SrLaPt$_2$P$_2$ (P$\bar{3}$m1) by r²SCAN (remark: without LO-TO splitting) => highest phonon wavenumber at q = 0 (without LO–TO splitting) 287 cm^-1
Sc3Sb2S (Immm) by PET-OMAD-S (machine-learned potential) (remark: without LO-TO splitting) => highest phonon wavenumber at q = 0 (without LO–TO splitting) 287 cm^-1
PtAl$_4$ (R$\bar{3}$m) by PBEsol (remark: without LO-TO splitting) => highest phonon wavenumber at q = 0 (without LO–TO splitting) 370 cm^-1
In3NAs2 (P3m1) by r²SCAN (remark: without LO-TO splitting) => highest phonon wavenumber at q = 0 (without LO–TO splitting) 495 cm^-1
half-Heusler TiIrAs by PBEsol (remark: without LO-TO splitting) => highest phonon wavenumber at q = 0 (without LO–TO splitting) 254 cm^-1
SrHgF4 (P4/mmm) by BLYP (remark: without LO-TO splitting) => highest phonon wavenumber at q = 0 (without LO–TO splitting) 371 cm^-1
LaMnSi (P4/nmm), keeping the LaMnGe lattice by HSE06 (remark: doubtful; without LO-TO splitting) => highest phonon wavenumber at q = 0 (without LO–TO splitting) 242 cm^-1
Ar (Pm$\bar{3}$n) by vdW-DF2 (remark: doubtful: the pseudopotential, basis or grid may have caused an error; without LO-TO splitting) => highest phonon wavenumber at q = 0 (without LO–TO splitting) 117 cm^-1
Ca$_2$Zn$_3$STe$_4$ (R3m) by PBEsol (remark: without LO-TO splitting) => highest phonon wavenumber at q = 0 (without LO–TO splitting) 294 cm^-1
RbGaAsH (P3m1) by optPBE-vdW (remark: without LO-TO splitting) => highest phonon wavenumber at q = 0 (without LO–TO splitting) 1511 cm^-1
Ga3AlNAs3 (Pmm2) by PBEsol (remark: without LO-TO splitting) => highest phonon wavenumber at q = 0 (without LO–TO splitting) 449 cm^-1
La$_3$Tl$_3$S$_3$TeSe$_2$ (Cm), [100]–[010] shear strain: +5.4% by PBEsol (remark: without LO-TO splitting) => highest phonon wavenumber at q = 0 (without LO–TO splitting) 226 cm^-1